DFT results

When La3MoO6 (lanthanum molybdenum oxide) (R-3) is calculated with HSE, the ε∞ is 4.16, the index of refraction is 2.04, the refractive index anisotropy (Δn) is 0.040, the normal-incidence reflectivity from ε∞ is 0.117 and the electronic contribution to the polarizability is 20.2 Å³ per formula unit.